GaEt3 adsorbed on bare Rh(111), coverage 1.01 per nm², reacted: split into GaC2H5 (on Rh) and 2 × C2H5 (on Rh), 2 Ga-C bonds opened / rev-vdW-DF2 (remark: the same calculation in r2SCAN+rVV10 missed its lab check; other products may be lower) / adsorption energy with surface reaction, referenced to the gas-phase molecule (exothermic negative) -2.98 eV
atomic Cl adsorbed on Si-terminated tetragonal WSi2(112) precovered with 14.5 Si per nm², 1.24 nm² cell / optB88-vdW//rev-vdW-DF2 (remark: the same calculation in rev-vdW-DF2 missed its lab check on clean surfaces; the surface itself rearranges; the search may have missed a lower arrangement of the layer) / chemisorption or physisorption energy (negative if bound) -3.98 eV / ΔE<sub>ads</sub> relative to the clean surface (positive = weaker adsorption) -0.18 eV